TlCdSbCl6 (P312) / r²SCAN / Eg (r2SCAN, no SOC) 3.27 eV
CoAsS (Pmn21) / r²SCAN / Eg (r2SCAN, no SOC) 0.09 eV; vs experiment: CoAsS (cobaltite, Pca21): band gap 0.75 eV (298 K)